Simulation summary

## AuFe2Sc8 [C2/m]
DFT-r2SCAN results
unsigned on-site spin magnetic moment (Fe, w/ SOC): 1.93 Bohr magnetons